First-principles data

Within rev-vdW-DF2, S diffusion into the Si-terminated CoSi2(111) surface (2.0 S atoms/nm², from the lowest-energy site within 2.58 Å below the surface to the lowest-energy site at a depth of 2.58–5.16 Å) (remark: not checked against measurements; the thin clean slab is slightly more stable with its upper planes slid; metastable, as a structure with a displaced host atom lies over 1 eV lower; the saddle leads to a state with a displaced host atom; not the effective barrier, as the route passes a lower minimum that would trap the atom) is found to have a transition-state energy relative to the initial state, excluding zero-point energy of 0.10 eV. solid Cr(C7H5F3)(CO)3 (C7H5F3 has SMILES FC(F)(F)c1ccccc1) (molecular solid crystallizing in P21/c, primitive cell containing 4 formula units) was studied in r2SCAN-D4//rev-vdW-DF2 (remark: the same calculation in rev-vdW-DF2 missed its lab check on differences between like compounds; a free molecule wasn't fully relaxed), where its static energy of sublimation ΔE_sub, phonons and molecular vibrations excluded equals 100.9 kJ/mol, its ΔH_sub(298 K) equals 94.8 kJ/mol and its D4 term of the sublimation energy excluding zero-point and thermal effects equals 50.9 kJ/mol. A neutral Sn atom on Si's site in Br-covered Si(001)-2×1 (2.36 nm² cell) was studied in HSE06-D3(BJ)//r2SCAN+rVV10 (remark: r2SCAN+rVV10 missed its lab check), where its surface-layer segregation energy, referenced to the ninth layer, negative if favourable equals -0.21 eV, its E_seg(9→2), negative = favourable equals -0.08 eV, its energy of the atom in the third layer between the dimer rows relative to the ninth layer equals -0.22 eV, its segregation energy to the 3rd atomic layer from the 9th, under a dimer row (negative = energetically favored) equals 0.09 eV, its layer-9-to-layer-4 segregation energy, inter-row position, negative values favour segregation equals -0.19 eV and its E(layer 4, under a dimer row) − E(layer 9) equals 0.14 eV. Within rev-vdW-DF2, CH3CHOH on the (111) surface of rhodium precovered with 3.0 CH2CHCH2 species per nm² (slab area 1.01 × 10⁻¹⁴ cm² per cell) is found to have an adsorbate net charge from Bader charge analysis of -0.11 e, an adsorption-induced work function change of 0.19 eV and an upper end of the adsorbate's harmonic vibrational spectrum of 3311 cm-1.